DFT results

Formula, Space group, Functional, Result
Al3Ba2, Immm, r²SCAN, Ba 5d PDOS at E_F (states/eV/Ba atom) 0.70; Al 3p PDOS at E_F (states/eV/Al atom) 0.40
Ti20Al3Si9, Pm, r²SCAN, Ti 3d PDOS at E_F (states/eV/Ti atom) 0.74; Al 3p PDOS at E_F (states/eV/Al atom) 0.14; Si 3p PDOS at E_F (states/eV/Si atom) 0.077
BrLaRh, R-3m, r2SCAN+rVV10, La 5d PDOS at E_F (states/eV/La atom) 0.007; La 4f PDOS at E_F (states/eV/La atom) 0.003; Rh 4d PDOS at E_F (states/eV/Rh atom) 0.093; Br 4p PDOS at E_F (states/eV/Br atom) 0.001
SrRh6Sn6, Immm, r²SCAN, Sr 4d PDOS at E_F (states/eV/Sr atom) 0.19; Rh 4d PDOS at E_F (states/eV/Rh atom) 0.33; Sn 5s PDOS at E_F (states/eV/Sn atom) 0.021; Sn 5p PDOS at E_F (states/eV/Sn atom) 0.24
NiPt3Si4Y2, P-4m2, r²SCAN, Y 4d PDOS at E_F (states/eV/Y atom) 0.66; Ni 3d PDOS at E_F (states/eV/Ni atom) 0.84; Pt 5d PDOS at E_F (states/eV/Pt atom) 0.26; Si 3p PDOS at E_F (states/eV/Si atom) 0.33
CrMnTiW, F-43m, r²SCAN, Ti 3d PDOS at E_F (states/eV/Ti atom) 0.44; W 5d PDOS at E_F (states/eV/W atom) 0.19; Cr 3d PDOS at E_F (states/eV/Cr atom) 0.80; Mn 3d PDOS at E_F (states/eV/Mn atom) 0.50
NbVW2, F-43m, r²SCAN, Nb 4d PDOS at E_F (states/eV/Nb atom) 0.70; V 3d PDOS at E_F (states/eV/V atom) 1.21; W 5d PDOS at E_F (states/eV/W atom) 0.44
La8CoNi2Ir, P2/m, r²SCAN, La 5d PDOS at E_F (states/eV/La atom) 0.77; La 4f PDOS at E_F (states/eV/La atom) 0.072; Co 3d PDOS at E_F (states/eV/Co atom) 0.24; Ni 3d PDOS at E_F (states/eV/Ni atom) 0.17; Ir 5d PDOS at E_F (states/eV/Ir atom) 0.11
Ca2IrSr, Pnma, r²SCAN, Sr 4d PDOS at E_F (states/eV/Sr atom) 0.57; Ca 3d PDOS at E_F (states/eV/Ca atom) 0.34; Ir 5d PDOS at E_F (states/eV/Ir atom) 0.29
K2ScPaTe4, P2/m, r2SCAN+rVV10, Sc 3d PDOS at E_F (states/eV/Sc atom) 0.73; Pa 6d PDOS at E_F (states/eV/Pa atom) 0.38; Pa 5f PDOS at E_F (states/eV/Pa atom) 1.14; Te 5s PDOS at E_F (states/eV/Te atom) 0.003; Te 5p PDOS at E_F (states/eV/Te atom) 0.037
Ga2Pd4ScY, P-6m2, r²SCAN, Y 4d PDOS at E_F (states/eV/Y atom) 0.67; Sc 3d PDOS at E_F (states/eV/Sc atom) 0.77; Pd 4d PDOS at E_F (states/eV/Pd atom) 0.16; Ga 4s PDOS at E_F (states/eV/Ga atom) 0.043; Ga 4p PDOS at E_F (states/eV/Ga atom) 0.76
MoPt2Ta, P4/mmm, r²SCAN, Ta 5d PDOS at E_F (states/eV/Ta atom) 0.51; Mo 4d PDOS at E_F (states/eV/Mo atom) 1.69; Pt 5d PDOS at E_F (states/eV/Pt atom) 0.53
YIn2Sn, P4/mmm, r²SCAN, Y 4d PDOS at E_F (states/eV/Y atom) 0.49; In 5s PDOS at E_F (states/eV/In atom) 0.092; In 5p PDOS at E_F (states/eV/In atom) 0.30; Sn 5s PDOS at E_F (states/eV/Sn atom) 0.085; Sn 5p PDOS at E_F (states/eV/Sn atom) 0.27
VCoRuRh, Pmmm, r²SCAN, V 3d PDOS at E_F (states/eV/V atom) 0.63; Co 3d PDOS at E_F (states/eV/Co atom) 0.71; Ru 4d PDOS at E_F (states/eV/Ru atom) 0.87; Rh 4d PDOS at E_F (states/eV/Rh atom) 0.47
IrAgBi6, C2/m, r2SCAN+rVV10, Ir 5d PDOS at E_F (states/eV/Ir atom) 0.55; Ag 4d PDOS at E_F (states/eV/Ag atom) 0.12; Bi 6s PDOS at E_F (states/eV/Bi atom) 0.055; Bi 6p PDOS at E_F (states/eV/Bi atom) 0.39
Ca7InN4, Pbam, r²SCAN, Ca 3d PDOS at E_F (states/eV/Ca atom) 0.046; In 5s PDOS at E_F (states/eV/In atom) 0.058; In 5p PDOS at E_F (states/eV/In atom) 0.71; N 2p PDOS at E_F (states/eV/N atom) 0.037